DFT results

| compound | symmetry | method | modulus of rigidity [GPa] | E [GPa] | observed |
|---|---|---|---|---|---|
| NiRh3 | Pm-3m | r2SCAN | 130 | 333 | - |
| TiNbFe$_2$CoSi | Cmc2$_1$ | r2SCAN | 104 | 261 | - |
| Be4PoSe3 | Pm | r²SCAN+rVV10 | 49 | 121 | - |
| Cu$_2$Mg$_{13}$O$_{16}$ | C2/m | r²SCAN+U+rVV10 | 96 | 235 | - |
| NaMg$_2$Al$_2$SbTe$_4$ | C2 | r²SCAN+rVV10 | 13 | 35 | - |
| TiPtSi | F$\bar{4}$3m | PBEsol | 74 | 195 | - |
| PbMgTeO6 | P-31c | r²SCAN+rVV10 | 61 | 157 | - |
| phase II CsNO$_3$ | - | r²SCAN+rVV10 | 13 | 33 | - |
| Al$_2$Se$_3$ | Cc | r2SCAN | 23 | 57 | - |
| Ag | P4$_1$32 | r²SCAN+rVV10 | 20 | 57 | Ag (fcc, Fm-3m): shear modulus = 29 GPa, Young's modulus = 75.8 GPa |
| Hf$_3$ReSi$_3$ | Cmcm | r2SCAN | 96 | 246 | - |
| LiB$_3$N | P$\bar{3}$m1 | r2SCAN | 82 | 204 | - |
| Li$_2$In$_5$As$_3$Te$_4$ | I$\bar{4}$m2 | r²SCAN+rVV10 | 17 | 44 | - |
| Ba$_2$ScIr$_2$O$_2$ | I4/mmm | r2SCAN | 33 | 87 | - |
| SeS | P3$_2$21 | r2SCAN | 7 | 17 | - |
| NiAg$_4$Sn$_4$ | P$\bar{6}$m2 | r2SCAN | 29 | 77 | - |
| Bi$_4$In$_2$S$_9$ | P$\bar{3}$c1 | r²SCAN+rVV10 | 21 | 57 | - |
| C14 TmMg$_2$ | - | r2SCAN | 29 | 72 | - |
| Sc$_2$TaNb$_{20}$S$_{40}$ | P$\bar{1}$ | LDA | 50 | 121 | - |
| Na$_3$Ni$_2$O$_6$ | C2/m | r2SCAN | 55 | 141 | - |
| ScZrN$_2$ | Cmmm | PBEsol | 177 | 428 | - |
| CaSc$_2$O$_4$ | Pnma | r²SCAN+rVV10 | 94 | 236 | - |
| MnPO$_4$ | C2/c | r²SCAN+U | 63 | 153 | - |
| Zr$_9$Si$_7$O$_{32}$ | I$\bar{4}$2m | r2SCAN | 86 | 229 | - |
| Ge$_{12}$Si$_{11}$ | Pm$\bar{3}$n | r²SCAN+rVV10 | 47 | 117 | - |
| Na$_4$Pt$_3$Bi$_2$ | P$\bar{6}$2m | r2SCAN | 15 | 42 | - |
| CuBS2 | P41212 | r²SCAN+rVV10 | 41 | 110 | - |
| aeschynite-type CaTa$_2$O$_6$ | - | r2SCAN | 85 | 213 | - |
| Ti$_5$TaC$_2$N$_4$ | Cmmm | r2SCAN | 213 | 516 | - |
| ordered Na$_{0.5}$Li$_{0.5}$La$_2$CoO$_6$ | P2$_1$/c | r2SCAN | 54 | 139 | - |
| ErNb$_4$Se$_8$ | P6$_3$/mmc | r²SCAN+rVV10 | 46 | 113 | - |
| La$_6$TeO$_{12}$ | R$\bar{3}$ | r2SCAN | 54 | 143 | - |